formula; symmetry; case; theory; remark; E_b(solute–vacancy), with E_b > 0 for attraction [eV]
AlMo3; No. 223; vacancy-mediated Sb diffusion, from substitutional Sb on the Mo sublattice plus an Mo vacancy, the most stable pair having Sb on an Al site; PBEsol on r²SCAN geometries; "not checked against measurements; the host rearranges differently round the pair and the lone vacancy"; 1.74
ZrB2; P6/mmm; Be migration by the vacancy mechanism, on Zr's site, paired with a vacancy of Zr; optB86b-vdW on r²SCAN geometries; "not checked against measurements; may not be converged with the cell's size"; 0.15
RuTi; Pm-3m; Sn migration by the vacancy mechanism, on Ru's site, paired with a vacancy of Ru; optB86b-vdW on r²SCAN geometries; "not checked against measurements; a structure wasn't relaxed in its final electronic state"; 0.07
ZrN; No. 225; vacancy-mediated Be diffusion, substituting for Zr, as a complex with a vacant Zr site; PBEsol on r²SCAN geometries; not checked against measurements; 0.28